AgZnInTe3 (Cm) was studied in r²SCAN+rVV10, where its total magnetic moment per atom equals 0.00 μB per atom.
tetragonal PdBi₂ (spin-orbit: if heavy) was studied in the Boltzmann equation for a metal (r²SCAN, scaled by Ziman's formula, with PBEsol's spin-orbit correction), where its ρph(77 K) from Ziman's formula (r2SCAN, with any SOC correction) equals 23.51 micro-ohm cm.